Calculated properties

1. SrCaGa4 (F-43m, cubic), neutral Sr_{Ca}, 48-atom cell, from the pure elements: PBEsol+D3(BJ) (remark: doubtful: it includes the strain energy of another functional's geometry) formation energy -0.06 eV